DFT results

1. one Fe atom on free-standing graphene with a divacancy whose 4 rim atoms are replaced by O: RPBE on r²SCAN+rVV10 geometries (remark: not checked against measurements; a lower path may be missing; a trap on the path costs more to leave; assumes that the spin changes freely) trans-sheet penetration energy barrier measured from the as-landed position 0.82 eV
2. one Cr atom on free-standing monolayer GaSe with one Se vacancy in the upper face: r²SCAN+rVV10 (remark: not checked against measurements; a trap on the path costs more to leave; from below, a trap on the path costs more to leave; the highest hop lies on one face, not in the crossing; leaving the opening costs more) out-of-plane diffusion barrier across the sheet from the top side, from the landing site 1.37 eV, bottom-to-top penetration barrier (E_b) from the as-landed adsorbed state 0.37 eV
3. one ruthenium atom on free-standing graphene with a double vacancy whose 4 edge atoms are replaced by nitrogen: HSE06+rVV10 on r²SCAN+rVV10 geometries (remark: not checked against measurements; leaving the opening costs more; this method shows no barrier at that structure) trans-sheet penetration energy barrier measured from the as-landed position -0.04 eV
4. one Mg atom on free-standing monolayer 1H-TaS2 with O in place of one S of the upper face: r²SCAN+rVV10 on rev-vdW-DF2 geometries (remark: not checked against measurements; noisy, as this method makes the sheet falsely magnetic) out-of-plane diffusion barrier across the sheet from the top side, from the landing site 3.81 eV, bottom-to-top penetration barrier (E_b) from the as-landed adsorbed state 3.51 eV
5. single Zn atom on suspended monolayer h-BN with a six-atom nanopore (one ring missing), 6 rim atoms each saturated by one H: HSE06+rVV10 on r²SCAN+rVV10 geometries (remark: not checked against measurements) trans-sheet penetration energy barrier measured from the as-landed position 1.67 eV
6. one Au atom on free-standing monolayer h-BN with a divacancy: HSE06+rVV10 on r²SCAN+rVV10 geometries (remark: not checked against measurements; leaving the opening costs more) trans-sheet penetration energy barrier measured from the as-landed position 0.10 eV
7. one Mg atom on a free-standing pristine ZrS2 monolayer with the octahedral 1T structure: r²SCAN+rVV10 (remark: not checked against measurements; may not be converged) trans-sheet penetration energy barrier measured from the as-landed position 3.71 eV
8. single Cs adatom on a free-standing pristine 1H-WSe2 monolayer: rev-vdW-DF2 on r²SCAN+rVV10 geometries (remark: not checked against measurements) trans-sheet penetration energy barrier measured from the as-landed position 11.10 eV